Computed values

Formula; Space group; Case; Method; Remark; Result
Cs3FeO3; P21/c; (11-1) surface; r2SCAN; -; surface energy 0.23 J/m²
monoclinic Cs15TlTa8I48; Cm; -; r2SCAN+rVV10; -; volume 41.8 Å³ per atom
tetragonal CsMg4P3 (001); P4/mmm; -; r2SCAN+rVV10; -; "semilocal electron affinity 0.80 eV; semilocal ionisation energy 2.48 eV"
hexagonal Hf2ZnB2; P-6m2; -; r2SCAN; -; volume 13.8 Å³ per atom
orthorhombic Sc4S3 (201); Cmmm; -; r2SCAN; on (201), with the saddle 0.09 eV below the gas; barrier to splitting gaseous NH3 in r2SCAN 0.00 eV
rhombohedral In2Se2S; R3m; -; the study of doping limits (r2SCAN+rVV10, against HSE06's band edges); -; "p-type doping limit above the valence-band top 0.37 eV; n-type doping limit below the conduction-band bottom -0.36 eV"
GaAsO4; C2221; -; HSE06; -; "calculated least direct gap 5.40 eV; calculated band gap with spin-orbit coupling 5.40 eV"
rhombohedral Ti4CN3 (01-18); R-3m; -; r2SCAN+rVV10; -; surface energy 1.87 J/m²
monoclinic Pb3Fe2Te2O12; Cc; -; r2SCAN+U; -; bulk modulus 77 GPa
triclinic ScGa17O18(AsO4)6; P1; -; r2SCANh; -; volume 11.5 Å³ per atom
tetragonal Cu2MgO4; I4_1/amd; -; r2SCAN+U+rVV10; -; formation energy -1.22 eV per atom
Cs2Ag2ZrTe4; C222; -; HSE06+D3; -; formation energy -0.89 eV per atom
ZrOS; P213; -; r2SCAN; -; "shear modulus 58 GPa; Young's modulus 154 GPa"
orthorhombic MnFe14Si; Cmmm; -; r2SCAN; -; "density 7.66 g/cm³; energy above competing phases 37 meV/atom; cohesive energy 4.61 eV/atom; states at Fermi level 0.62 per eV per atom"
rhombohedral MgNiMn3O8; R-3m; -; r2SCAN+U; -; magnetic moment 0.54 μB per atom
rhombohedral SrHfAs2; R-3m; -; r2SCAN+rVV10; -; "density 7.10 g/cm³; energy above competing phases -104 meV/atom; cohesive energy 5.03 eV/atom; states at Fermi level 0.10 per eV per atom"
delta-yttrium dihydride (111); Fm-3m; -; r2SCAN+rVV10; -; surface energy 0.98 J/m²
trigonal Pt2InTe3; P-3m1; -; HSE06; -; calculated band gap 0.00 eV
triclinic Y2SiO4(CO3); P-1; -; r2SCAN; -; bulk modulus 138 GPa
AlNbBr8; Cmcm; -; r2SCAN+rVV10; -; formation energy -1.10 eV per atom
orthorhombic Zr3PbC (011); Cmcm; -; r2SCAN; -; work function 3.61 eV
tetragonal Zr4HO (310); I4_1md; -; r2SCAN; -; surface energy 1.93 J/m²
rhombohedral ordered Sn0.2Ge0.8Te0.8Se0.2; R3m; -; r2SCAN+rVV10; -; "density 6.09 g/cm³; energy above competing phases 33 meV/atom; cohesive energy 3.36 eV/atom"
SrCu4Si; P-6m2; -; r2SCAN; -; magnetic moment 0.00 μB per atom